Calculated properties

When a surface Ga atom (bonded to 3 N, and to Cl of the adsorbate; 0.1 Å below the adsorbate-free surface's top heavy atom; one of 2 alike) beside the adsorbed product of the step MoO2Cl2 → MoO2Cl* + Cl* on bare GaN(10-10) (coverage 1.01 per nm²) is calculated with r2SCAN ΔSCF on r2SCAN+rVV10 geometries (remark: its lab check passed, but had no case like this; its calibration, in a metal, may not carry over; the product may have lower forms), the Ga 2p3/2 core-electron binding energy (CEBE) from the adsorbate-free substrate's vacuum level on a scale anchored to one measured line is 1121.85 eV. When a Ga atom (in Cl3GaHHfO2; bonded to 2 O, and to 2 O of the surface) of the adsorbed product of the step Ga-O-H* + HfCl4 → Ga-O-HfCl3* + HCl (earlier: GaMe3 binds at O-H and loses Me as CH4, then H2O replaces the grafted group's Me with OH, releasing CH4 (twice)) on hydroxylated α-cristobalite SiO2(101) (single silanols, 4.9 OH/nm²) (coverage = 0.61/nm2) is calculated with HSE06 ΔSCF on r2SCAN+rVV10 geometries (remark: its lab check passed, but had no case like this; its calibration, in a metal, may not carry over; the product may have lower forms), the Ga 2p3/2 core-electron binding energy (CEBE) from the adsorbate-free substrate's vacuum level on a scale anchored to one measured line is 1124.11 eV. We ran HSE06 ΔSCF on r2SCAN+rVV10 geometries on a surface Ga atom (bonded to 4 O, and to F of the adsorbate; 0.9 Å below the adsorbate-free surface's top heavy atom) beside reacted XeF2 (split into Xe (on Zn) and 2 × F (on Ga)) on bare amorphous InGaZnO4 substrate (coverage = 0.86/nm2) (remark: its lab check passed, but had no case like this; one small patch, and a learned potential made the glass; its calibration, in a metal, may not carry over; other products may be lower) and found that its Ga 2p3/2 core-electron binding energy (CEBE) from the adsorbate-free substrate's vacuum level on a scale anchored to one measured line is 1123.96 eV. We ran HSE06 ΔSCF on r2SCAN+rVV10 geometries on a Ga atom (in C2H6Ga; bonded to 2 C, and to F of the surface) of reacted GaMe3 (split into C2H6Ga (on F) and CH3 (on Al)) on amorphous Al2O3 surface at a coverage of 7.2 F atoms per nm² (coverage = 0.90/nm2) (remark: its lab check passed, but had no case like this; one small patch, and a learned potential made the glass; the surface is metastable, as it has a lower form; its calibration, in a metal, may not carry over; other products may be lower) and found that its Ga 2p3/2 core-electron binding energy (CEBE) from the adsorbate-free substrate's vacuum level on a scale anchored to one measured line is 1125.63 eV. When a Ga atom (in C2H5Ga; bonded to C, and to 2 Ru and 2 Al of the surface) of reacted GaEt3 (split into C2H5Ga (on Al and Ru) and 2 × C2H5 (on Ru)) on bare RuAl(110) (coverage 1.00 per nm²) is calculated with RPBE ΔSCF on r2SCAN+rVV10 geometries (remark: its lab check passed, but had no case like this; its calibration, in a metal, may not carry over; other products may be lower), the Ga 2p3/2 BE (vs. E_F, one-point calibration to experiment) is 1116.00 eV. When a Ga atom (in C2H6Ga; bonded to 2 C, and to P of the surface) of reacted GaMe3 (split into C2H6Ga (on P) and CH3 (on In)) on bare InP(110) surface (coverage = 0.68/nm2) is calculated with r2SCAN ΔSCF on r2SCAN+rVV10 geometries (remark: its lab check passed, but had no case like this; its calibration, in a metal, may not carry over; other products may be lower), the Ga 2p3/2 core-electron binding energy (CEBE) from the adsorbate-free substrate's vacuum level on a scale anchored to one measured line is 1122.43 eV. We ran PBEsol ΔSCF on r2SCAN+rVV10 geometries on a surface Ga atom (bonded to 3 As, and to N of the adsorbate; 0.1 Å below the adsorbate-free surface's top heavy atom; one of 2 alike) beside the adsorbed product of the step Hf(NMe2)4 → Hf(NMe2)3* + NMe2* on bare GaAs(110) surface (coverage = 0.74/nm2) (remark: its lab check passed, but had no case like this; its calibration, in a metal, may not carry over; the product may have lower forms) and found that its Ga 2p3/2 core-electron binding energy (CEBE) from the adsorbate-free substrate's vacuum level on a scale anchored to one measured line is 1121.44 eV. When fluorinated β-Ga2O3(010), with 2.9 terminal F and 8.7 bridging F per nm² is calculated with r2SCAN ΔSCF on r2SCAN+rVV10 geometries (remark: its lab check passed, but had no case like this; the surface is metastable, as it has a lower form; its calibration, in a metal, may not carry over), the Ga 2p3/2 binding energy (interior line, about 5 Å deep, referenced to the vacuum level, calibrated to one measured line) is 1124.60 eV. We ran HSE06 ΔSCF on r2SCAN+rVV10 geometries on a Ga atom (in C2H6Ga; bonded to 2 C, and to Cl of the surface) of reacted GaMe3 (split into C2H6ClGa (with Cl from the slab, with no bond to the surface) and CH3 (on Si)) on Cl–Si(100)(2×1) with one Si–Cl bond per dimer atom (coverage = 0.85/nm2) (remark: its lab check passed, but had no case like this; its calibration, in a metal, may not carry over; other products may be lower) and found that its Ga 2p3/2 core-electron binding energy (CEBE) from the adsorbate-free substrate's vacuum level on a scale anchored to one measured line is 1123.25 eV. When a Ga atom (in ClGa; bonded to Cl, and to 3 Cu of the surface) of reacted GaCl3 (split into ClGa (on Cu) and 2 × Cl (on Cu)) on bare Cu(111) (coverage 1.14 per nm²) is calculated with PBEsol ΔSCF on r2SCAN+rVV10 geometries (remark: its lab check passed, but had no case like this; its calibration, in a metal, may not carry over; other products may be lower), the Ga 2p3/2 BE (vs. E_F, one-point calibration to experiment) is 1116.86 eV. We ran PBEsol ΔSCF on r2SCAN+rVV10 geometries on a Ga atom (in C2H6Ga; bonded to 2 C, and to 3 Ir of the surface) of the adsorbed product of the step GaMe3 → GaMe2* + Me* on bare Ir(111) (coverage 0.98 per nm²) (remark: its lab check passed, but had no case like this; its calibration, in a metal, may not carry over; the product may have lower forms) and found that its Ga 2p3/2 BE (vs. E_F, one-point calibration to experiment) is 1115.89 eV. When a Ga atom (bonded to 3 C, and to O of the surface) of intact adsorbed GaMe3 on Ru(0001) with one hcp-bound O atom per four top-layer Ru atoms (2×2 periodicity) (coverage = 0.99/nm2) is calculated with RPBE ΔSCF on r2SCAN+rVV10 geometries (remark: its lab check passed, but had no case like this; its calibration, in a metal, may not carry over; at best metastable, as a reacted form is lower), the Ga 2p3/2 BE (vs. E_F, one-point calibration to experiment) is 1115.93 eV. When the bare GaSb(110) surface is calculated with PBEsol ΔSCF on r2SCAN+rVV10 geometries (remark: the substrate's Ga line converged slowly; its calibration, in a metal, may not carry over), the Ga 2p3/2 binding energy (interior line, about 5 Å deep, referenced to the vacuum level, calibrated to one measured line) is 1121.41 eV. When a Ga atom (bonded to 2 C and Cl) of gaseous chlorodimethylgallium (GaMe2Cl) (isolated, in vacuum) is calculated with PBEsol ΔSCF on r2SCAN+rVV10 geometries (remark: its lab check passed, but lacked some of these elements; its calibration, in a metal, may not carry over), the Ga 2p3/2 BE (vs. E_vac, one-point calibration to experiment) is 1124.08 eV. We ran HSE06 ΔSCF on r2SCAN+rVV10 geometries on a Ga atom (bonded to 6 O) of gaseous tris(acetylacetonato)gallium (Ga(acac)3) (isolated molecule) (remark: its lab check passed, but lacked some of these elements; its calibration, in a metal, may not carry over) and found that its Ga 2p3/2 BE (vs. E_vac, one-point calibration to experiment) is 1122.69 eV. We ran PBEsol ΔSCF on r2SCAN+rVV10 geometries on a Ga atom (in C4H10Ga; bonded to 2 C, and to 3 Co of the surface) of reacted GaEt3 (split into C4H10Ga (on Co) and C2H5 (on Co)) on bare Co(0001) (coverage 1.19 per nm²) (remark: its lab check passed, but had no case like this; its calibration, in a metal, may not carry over; other products may be lower) and found that its Ga 2p3/2 BE (vs. E_F, one-point calibration to experiment) is 1115.96 eV.